Computed values

Task: estimate the RPBE on rescaled r2SCAN geometries result for an additional O atom in a-Al60Ti40 (in one cell, at the highest saddle of the easiest endless path, with nearby atoms Al 1.83, Ti 1.91, Ti 1.98, Al 2.00 Å away, without zero-point energy) (remark: not checked against measurements; for H in metallic glasses such barriers are mostly above the measured ones; a learned potential made the glass).
Answer: energy barrier to permeation per permeating atom measured from gas-phase O2 (S = 1) -2.44 eV and activation energy of the diffusion coefficient 1.87 eV

Q: What does PBEsol on HSE06 geometries give for Si on C's site next to a vacancy of C in 4H-SiC (P63mc) (4H polytype, charge +1, spin 1/2, on the quasi-cubic site of C and the quasi-cubic site of C, about C1 symmetry, nucleus: Si with 3 C at 1.84 to 1.88 Å, with the most spin) (remark: the isotropic part lacks core polarization)?
A: The isotropic hyperfine interaction with the ²⁹Si nucleus is -118 MHz and the b(²⁹Si) (A∥ = a + 2b) is -21.7 MHz.

Task: estimate the r2SCAN+rVV10 result for the reaction Si-O + H2 → Si-H + H-O of one molecule with one Si-O bond in Si2N2O (amorphous) (at one 1.68 Å bond picked for a low product, with the attacked Si bonded to 3 O and 1 N, and the leaving O to 2 Si at an angle of 89° to the bond, at the transition state) (remark: a learned potential made the glass).
Answer: Bader charge on the attacked Si atom 3.15 e, leaving O Bader charge -1.55 e, partial charge (Bader) on the attacking H of the molecule -0.59 e and Bader charge of the transferred hydrogen 0.52 e

Task: estimate the RPBE//r2SCAN+rVV10 result for the reaction Zr(NH3)* + 4 F* → Zr vacancy + ZrF4(NH3)(g) at a top Zr atom (originally bonded to 6 F) on β-ZrF4(100) (1.54 nm² cell) (remark: not checked against measurements).
Answer: energy to desorb the etch product 0.74 eV

Task: estimate the ωB97M(2)//PBE0-D3(BJ) result for the gas-phase reaction SiCl3CH2CHCH2 → CH2CHCH2Cl + SiCl2 (remark: the same calculation in ωB97M-V missed its lab check on main-group barriers).
Answer: activation enthalpy of an individual reaction step at 298 K 339.5 kJ mol⁻¹

Q: What does r2SCAN+rVV10 give for the reaction O-H* + HfCl4 → O-HfCl3* + HCl at a full inhibitor layer of ethanol (bound by EtOH + OH* → C2H5O* + H2O; 5.4 per nm²) on amorphous Al2O3 with 7.2 OH per nm² (1.11 nm² cell) (remark: not checked against measurements; one patch of a glass that a learned potential made; the slab has a lower form)?
A: The energy of the transition state with respect to the separated reactants is 0.03 eV, the ETS − EIS, with the adsorbed state as initial state (IS) is 1.00 eV, the ΔETS = ETS(with inhibitor) − ETS(without inhibitor), best site on each surface is 1.72 eV, the reaction energy to the adsorbed products, relative to the separated reactants is -0.02 eV and the energy of the separated products relative to the separated reactants is -0.03 eV.

Q: What does ωB97X-D3(BJ) give for gaseous SnCl3(OEt) (name: trichloro(ethoxo)tin)?
A: The q_Hirshfeld(Sn) is 0.63 e, the Hirshfeld net atomic charge on each chlorine is -0.15 e and the Hirshfeld fragment charge of the ethoxido ligand is -0.17 e.

Q: What does DD-RSH-CAM give for Pb on Si's site in beta-Si3N4 (P63/m) (remark: spin-orbit coupling matters here, and is left out; the carriers may be the host's own; a charge may not be stable)?
A: The (−2/−4) level relative to the valence band maximum is 6.54 eV and the (−2/−4) level's depth below the conduction band minimum is 0.34 eV.

Task: estimate the HSE06 result for N on Ga's site in wurtzite GaN (P63mc) (net spin 1 μB at charge +1 and 0 μB at charge 0) (remark: such values missed their lab check).
Answer: emission bandwidth at 0 K for electron capture by a center of charge +1 0.38 eV and PL band width W(0 K) for hole capture by the 0 state 0.39 eV

Q: What does r2SCAN give for an O atom (neighbours Zn at 1.97 Å (which has 4 O), In at 2.15 Å (5 O), In at 2.19 Å (5 O), In at 2.34 Å (6 O); 2.63 Å from the defect) at an O vacancy holding two H (charge +1; as two H on metals; the missing O was bonded to 4 In and 1 Zn; nearest metals Zn at 1.9 Å, In at 2.4 Å, In at 2.6 Å, In at 2.8 Å and In at 2.8 Å) in non-crystalline In-Zn oxide of metal composition In:Zn = 5:1 (remark: a learned potential made the glass; the structure isn't a minimum in HSE06; this form is never the stable one in HSE06)?
A: The isotropic ¹⁷O hyperfine constant a_iso is -16.3 MHz, the smallest-magnitude principal component of the oxygen-17 hyperfine interaction is -5.5 MHz, the intermediate-magnitude principal component of the oxygen-17 hyperfine interaction is -5.6 MHz and the principal ¹⁷O HFCC (largest in magnitude) is -37.9 MHz.

Q: What does LDA give for tetragonal P42/nmc HfO2 with N occupying 3.12% of anion sites and compensating V_O on 1.56% of O sites (in-plane lattice fixed to that of the (111)-oriented polar phase under -2% biaxial strain, own lowest-energy orientation, Hf32O61N2 supercell) (remark: the same calculation in r2SCAN+rVV10 missed its lab check; the tetragonal cell is distorted, and is tetragonal only on average)?
A: The ⟨ε^S⟩, static relative permittivity is 34.3, the static κ normal to the film at fixed strain, fourfold axis about 55° off the film normal is 37.9, the lowest principal low-frequency permittivity at constant strain, electronic plus ionic is 20.1, the middle eigenvalue of the static dielectric tensor at fixed strain is 35.7 and the maximum principal value of the clamped static dielectric tensor (constant strain) is 47.1.

Q: What does transition-state theory with Eckart tunneling on PW6B95-D3(BJ)//ωB97X-D3(BJ) give for the gas-phase ligand exchange Rh(acac)3 + AlH3 → RhH(acac)2 + AlH2(acac) (acac: acetylacetonate) (remark: not checked against measurements)?
A: The log₁₀ of the rate coefficient in cm³ molecule⁻¹ s⁻¹ at 100 °C in the high-pressure limit is -17.6, the log₁₀ of the rate coefficient in cm³ molecule⁻¹ s⁻¹ at 200 °C in the high-pressure limit is -16.6, the log₁₀ of the rate coefficient in cm³ molecule⁻¹ s⁻¹ at 300 °C in the high-pressure limit is -15.9 and the log₁₀ of the rate coefficient in cm³ molecule⁻¹ s⁻¹ at 400 °C in the high-pressure limit is -15.4.

Q: What does harmonic transition-state theory on optB88-vdW//rev-vdW-DF2 give for the reaction CH3CCH* → CH3CC* + H* on Si-terminated tetragonal MoSi2(112) (remark: the same calculation in rev-vdW-DF2 missed its lab check on barriers; the surface itself rearranges)?
A: The log₁₀(k_−1/s⁻¹), reverse step, per site with θ = 1 for each reacting adsorbate, T = 300 °C is 2.4.

Q: What does r2SCAN+rVV10 give for wurtzite AlN with 41.7% Sc on the cation sublattice (film orientation (0001), +1% biaxial strain, Al28Sc20N48 simulation cell, one quasi-random structure) (remark: not checked against measurements)?
A: The static dielectric constant perpendicular to c at fixed strain is 9.90 and the static relative permittivity εr along c at constant strain is 15.52.

Task: estimate the ωB97M-V//ωB97X-D3(BJ) result for elimination of neutral H2O from gaseous SiCl2(OH2)⁻ (a loosely bound anionic complex) to form SiCl2⁻ (remark: not checked against measurements).
Answer: dissociation energy at 0 K 0.41 eV

Q: What does r2SCAN ΔSCF on r2SCAN+rVV10 geometries give for a C atom (bonded to 2 H, C and N; one of 2 alike) of intact adsorbed trimethyl(pyrrolidino)silane on dried amorphous SiO2, with strained, exposed Si and 1.4 free OH per nm² (coverage 0.69 per nm²) (remark: its lab check passed, but had no case like this; one small patch, and a learned potential made the glass; the surface is metastable, as it has a lower form)?
A: The C 1s BE (vs. E_vac of the adsorbate-free surface, one-point calibration to experiment) is 291.81 eV.